Q: What does MACE-MPA-0 (machine-learned potential) give for HfTa₂C₃ (I4/mmm)?
A: The elastic stiffness c44 is 206.8 GPa, the ν_H is 0.225, the longitudinal sound speed in the polycrystalline material is 6.872 km/s, the polycrystalline transverse sound velocity is 4.093 km/s and the elastic-constant Debye temperature T_D is 596.4 K.

Q: What does MACE-MPA-0 (machine-learned potential) give for TiAlO₃ (R3c)?
A: The elastic stiffness c44 is 74.76 GPa.

Task: estimate the PET-MAD-S 1.6+D3(BJ) (machine-learned potential) result for In2SeS (R3m).
Answer: elastic stiffness c44 10.19 GPa and ν_H 0.277

Task: estimate the MACE-MPA-0 (machine-learned potential) result for lead zirconate titanate 50/50 (P4/mmm).
Answer: elastic stiffness c44 70.61 GPa, ω_max(Γ) of the simulation cell 748.9 1/cm, ν_H 0.295, longitudinal sound speed in the polycrystalline material 5.872 km/s, polycrystalline transverse sound velocity 3.167 km/s and elastic-constant Debye temperature T_D 439.9 K

Task: estimate the PET-OMAD-S (machine-learned potential) result for Ag₂InN₂I (I4̄m2).
Answer: elastic stiffness c44 15.14 GPa

Task: estimate the SevenNet-l3i5 (machine-learned potential) result for Ti₂VCN₂ (P3m1).
Answer: elastic stiffness c44 175.9 GPa

Q: What does r2SCAN give for defect chalcopyrite zinc indium selenide?
A: The elastic stiffness c44 is 26.19 GPa, the ν_H is 0.268, the longitudinal sound speed in the polycrystalline material is 3.397 km/s, the polycrystalline transverse sound velocity is 1.912 km/s and the elastic-constant Debye temperature T_D is 210.0 K.

Task: estimate the PBE result for InGaS₃ (R3c).
Answer: elastic stiffness c44 13.82 GPa, ν_H 0.368, longitudinal sound speed in the polycrystalline material 4.811 km/s, polycrystalline transverse sound velocity 2.196 km/s and elastic-constant Debye temperature T_D 268.2 K

Q: What does MACE-MPA-0 (machine-learned potential) give for Ca₂Ni₅Zn₅ (P3̄m1)?
A: The elastic stiffness c44 is 44.38 GPa.

Q: What does MACE-MPA-0 (machine-learned potential) give for InGaScAlO₆ (R3)?
A: The elastic stiffness c44 is 79.36 GPa, the ω_max(Γ) of the simulation cell is 646.0 1/cm, the mixing energy relative to InGaAl₂O₆ and InGaSc₂O₆ in the R3 structure is 25.81 meV atom⁻¹, the ν_H is 0.303, the longitudinal sound speed in the polycrystalline material is 7.442 km/s and the polycrystalline transverse sound velocity is 3.959 km/s.

Task: estimate the MACE-MPA-0 (machine-learned potential) result for TaNbSi (P3m1).
Answer: elastic stiffness c44 44.15 GPa, ν_H 0.415, longitudinal sound speed in the polycrystalline material 4.371 km/s, polycrystalline transverse sound velocity 1.663 km/s and elastic-constant Debye temperature T_D 217.5 K

Task: estimate the PET-MAD-S 1.6 (machine-learned potential) result for ordered MgAl₀.₂₅In₀.₇₅ (R3̄m).
Answer: elastic stiffness c44 26.34 GPa, ω_max(Γ) of the simulation cell 268.5 1/cm, mixing energy relative to MgAl and MgIn in the R3̄m structure 14.59 meV atom⁻¹, ν_H 0.306, longitudinal sound speed in the polycrystalline material 4.215 km/s and polycrystalline transverse sound velocity 2.230 km/s

Q: What does SevenNet-0+D3(BJ) (machine-learned potential) give for Hg₂Zn₄Se₅Te (P3m1)?
A: The elastic stiffness c44 is 9.96 GPa and the ν_H is 0.400.

Task: estimate the SevenNet-0 (machine-learned potential) result for NaLiTa₂O₆ (R3).
Answer: elastic stiffness c44 17.27 GPa, ω_max(Γ) of the simulation cell 761.1 1/cm, ν_H 0.304, longitudinal sound speed in the polycrystalline material 4.136 km/s, polycrystalline transverse sound velocity 2.193 km/s and elastic-constant Debye temperature T_D 315.0 K

Task: estimate the PET-OMat-S (machine-learned potential) result for SnGeSTe (R3m).
Answer: elastic stiffness c44 22.74 GPa and ν_H 0.263

Task: estimate the SevenNet-l3i5 (machine-learned potential) result for potassium yttrium tetrafluoride (R3̄m).
Answer: elastic stiffness c44 25.18 GPa, ν_H 0.267, longitudinal sound speed in the polycrystalline material 4.983 km/s, polycrystalline transverse sound velocity 2.809 km/s and elastic-constant Debye temperature T_D 365.0 K